Computed values

r2SCAN+rVV10 run on tetragonal Y2SnTe (I41/amd) finished: stiffness coefficient c11 = 156 GPa, stiffness coefficient c12 = 15.7 GPa, stiffness coefficient c13 = 15.9 GPa, stiffness coefficient c33 = 138 GPa, stiffness coefficient c44 = 23.4 GPa, stiffness coefficient c66 = 25.8 GPa
DFT (r2SCAN) run on Na2Sr7Al6F34 (C2/m) finished: stiffness coefficient c11 = 126 GPa, stiffness coefficient c12 = 52.9 GPa, stiffness coefficient c13 = 46.2 GPa, stiffness coefficient c22 = 123 GPa, stiffness coefficient c23 = 48.7 GPa, stiffness coefficient c33 = 119 GPa
r2SCAN+rVV10 run on triclinic Na4Ge2Se5 (P-1) finished: stiffness coefficient c45 = 3.4 GPa, stiffness coefficient c46 = 2.6 GPa, stiffness coefficient c56 = -0.9 GPa
DFT (r2SCAN) run on monoclinic Mn5Fe (C2/m) finished: stiffness coefficient c46 = 0.1 GPa
DFT (r2SCAN) run on monoclinic Ti5WC6 (C2/m) finished: stiffness coefficient c44 = 223 GPa, stiffness coefficient c55 = 221 GPa, stiffness coefficient c66 = 213 GPa, stiffness coefficient c15 = -12.9 GPa, stiffness coefficient c25 = 13.5 GPa, stiffness coefficient c35 = 0.0 GPa
DFT (r2SCAN) run on cubic SrCu4Au3O12 (Im-3) finished: stiffness coefficient c11 = 282 GPa, stiffness coefficient c12 = 133 GPa, stiffness coefficient c44 = 91.1 GPa
DFT (r2SCAN) run on trigonal KCaBe2(BO3)2F (P-31c) finished: stiffness coefficient c11 = 258 GPa, stiffness coefficient c12 = 86.3 GPa, stiffness coefficient c13 = 56.1 GPa, stiffness coefficient c33 = 138 GPa, stiffness coefficient c44 = 33.8 GPa, stiffness coefficient c15 = -2.2 GPa
DFT (r2SCAN) run on MgTiIrIn (F-43m) finished: stiffness coefficient c11 = 172 GPa, stiffness coefficient c12 = 134 GPa, stiffness coefficient c44 = 78.9 GPa
DFT (r2SCAN) run on cubic TiTaWIr (F-43m) finished: stiffness coefficient c11 = 463 GPa, stiffness coefficient c12 = 152 GPa, stiffness coefficient c44 = 106 GPa
DFT (r2SCAN) run on orthorhombic BaAg2Nb2O7 (Imm2) finished: stiffness coefficient c44 = 45.3 GPa, stiffness coefficient c55 = 61.8 GPa, stiffness coefficient c66 = 26.1 GPa
DFT (r2SCAN) run on SrAl2P2 (P63/mmc) finished: stiffness coefficient c11 = 138 GPa, stiffness coefficient c12 = 36.4 GPa, stiffness coefficient c13 = 33.7 GPa, stiffness coefficient c33 = 139 GPa, stiffness coefficient c44 = 46.0 GPa
DFT (r2SCAN) run on hexagonal Sc3AgAl3Si2 (P-62m) finished: stiffness coefficient c11 = 161 GPa, stiffness coefficient c12 = 73.9 GPa, stiffness coefficient c13 = 71.0 GPa, stiffness coefficient c33 = 177 GPa, stiffness coefficient c44 = 82.8 GPa
r2SCAN+rVV10 run on C6H4Cu2N4S2 (P21/c) finished: stiffness coefficient c46 = 2.1 GPa
DFT (r2SCAN) run on double perovskite NaLa2OsO6 finished: stiffness coefficient c11 = 187 GPa, stiffness coefficient c12 = 96.8 GPa, stiffness coefficient c13 = 74.7 GPa, stiffness coefficient c22 = 164 GPa, stiffness coefficient c23 = 77.5 GPa, stiffness coefficient c33 = 196 GPa
DFT (r2SCAN) run on monoclinic Sr3OS2 (C2/c) finished: stiffness coefficient c11 = 116 GPa, stiffness coefficient c12 = 23.1 GPa, stiffness coefficient c13 = 41.4 GPa, stiffness coefficient c22 = 87.2 GPa, stiffness coefficient c23 = 22.3 GPa, stiffness coefficient c33 = 112 GPa
r2SCAN+rVV10 run on triclinic AuSb2F12 (P-1) finished: stiffness coefficient c24 = 2.6 GPa, stiffness coefficient c25 = -1.7 GPa, stiffness coefficient c26 = -3.7 GPa, stiffness coefficient c34 = 3.8 GPa, stiffness coefficient c35 = -1.7 GPa, stiffness coefficient c36 = -4.4 GPa
DFT (r2SCAN) run on monoclinic GdMoO4Cl (C2/m) finished: stiffness coefficient c11 = 140 GPa, stiffness coefficient c12 = 39.8 GPa, stiffness coefficient c13 = 63.4 GPa, stiffness coefficient c22 = 155 GPa, stiffness coefficient c23 = 28.5 GPa, stiffness coefficient c33 = 122 GPa
r2SCAN+rVV10 run on triclinic TaSbF10 (P-1) finished: stiffness coefficient c45 = 0.2 GPa, stiffness coefficient c46 = 0.5 GPa, stiffness coefficient c56 = 0.6 GPa
DFT (r2SCAN) run on β-V4As3 finished: stiffness coefficient c44 = 81.8 GPa, stiffness coefficient c55 = 79.4 GPa, stiffness coefficient c66 = 99.5 GPa, stiffness coefficient c15 = -16.8 GPa, stiffness coefficient c25 = 17.2 GPa, stiffness coefficient c35 = 23.6 GPa
DFT (r2SCAN) run on tetragonal Sr2Cu3Ga4Al (P-4m2) finished: stiffness coefficient c11 = 129 GPa, stiffness coefficient c12 = 21.7 GPa, stiffness coefficient c13 = 55.7 GPa, stiffness coefficient c33 = 104 GPa, stiffness coefficient c44 = 45.5 GPa, stiffness coefficient c66 = 29.7 GPa
DFT (r2SCAN) run on Y2AgZn2 (C2/m) finished: stiffness coefficient c11 = 94.5 GPa, stiffness coefficient c12 = 59.4 GPa, stiffness coefficient c13 = 52.3 GPa, stiffness coefficient c22 = 116 GPa, stiffness coefficient c23 = 49.8 GPa, stiffness coefficient c33 = 105 GPa
r2SCAN+U run on orthorhombic CsFeBP3O11 (Pnma) finished: stiffness coefficient c11 = 178 GPa, stiffness coefficient c12 = 49.7 GPa, stiffness coefficient c13 = 70.3 GPa, stiffness coefficient c22 = 191 GPa, stiffness coefficient c23 = 46.5 GPa, stiffness coefficient c33 = 125 GPa
DFT (r2SCAN) run on wolframite InTaO4 (P2/c) finished: stiffness coefficient c11 = 274 GPa, stiffness coefficient c12 = 158 GPa, stiffness coefficient c13 = 157 GPa, stiffness coefficient c22 = 265 GPa, stiffness coefficient c23 = 118 GPa, stiffness coefficient c33 = 314 GPa
r2SCAN+rVV10 run on SeS (P212121) finished: stiffness coefficient c44 = 10.9 GPa, stiffness coefficient c55 = 9.7 GPa, stiffness coefficient c66 = 7.3 GPa